Computed values

compound; symmetry; functional; extinction ratio of the wire-grid polariser at a wavelength of 248 nm [dB]; wire-grid polarizer transmittance at 248 nm [%]
Cu2SiTe3; Cc; Meep, on r2SCAN with the gap of HSE06; 39.0; 43